DFT results

When ZrSSe on Mo0.25W0.75Te2 is calculated with r2SCAN+rVV10 with HSE06 band edges (remark: unreliable, as it has next to no gap), the electron barrier from Mo$_{0.25}$W$_{0.75}$Te$_2$ into ZrSSe is -1.19 eV.

When the P2$_1$/c Pb$_2$O$_3$(100)/Pnma CaTiO$_3$(001) interface is calculated with r2SCAN+rVV10, the separation work is 0.737 J m-2, the shortest interatomic distance across the interface is 2.32 Å and the interfacial dipole energy is 0.177 eV.